DFT results

- bare rutile TiO2(110), ordered monolayer of the thiol C18H38S (R-SH → RS* + H*, R = octadecyl, H* on a surface anion), 5.23 molecules per nm², 2 per cell: optB88-vdW on rev-vdW-DF2 geometries (remark: this kind of calculation missed its lab check; sensitive to the slab's thickness; such changes were mostly too negative; not every molecule is bonded to the surface; protons moved, so the layer isn't quite the equation's product) Φ_coated − Φ_uncoated (step in E_vac at zero band bending) -0.92 eV
- hydroxyl-terminated α-Al2O3(0001) (bridging OH, 15.3 nm⁻²), ordered monolayer of the aminosilane C10H17NSi (O-H* + R-SiMe2(NMe2) → O-SiMe2R* + HNMe2, R = phenyl), 2.56 molecules per nm², 2 per cell: r2SCAN+rVV10 on rev-vdW-DF2 geometries (remark: this kind of calculation missed its lab check; such changes were mostly too negative) Φ_coated − Φ_uncoated (step in E_vac at zero band bending) 0.25 eV
- clean Mo(110) single-crystal surface, ordered monolayer of the carboxylic acid C13H23F3O2 (R-COOH → RCOO* + ½ H2, R = 12,12,12-trifluorododecyl), 4.09 molecules per nm², 2 per cell: optB88-vdW on rev-vdW-DF2 geometries (remark: this kind of calculation missed its lab check; such changes were mostly too negative; noisy by about 0.05 eV; a carboxylate has bent over, and binds through its carbon too) ΔWF upon coating 0.45 eV
- clean Cu(111) single-crystal surface, ordered monolayer of the thiol C12H26S (R-SH → RS* + ½ H2, R = dodecyl), 5.21 molecules per nm², 2 per cell: r2SCAN+rVV10 on rev-vdW-DF2 geometries (remark: this kind of calculation missed its lab check; without the metal adatoms that real thiolates bind; such changes were mostly too negative) ΔWF upon coating -1.49 eV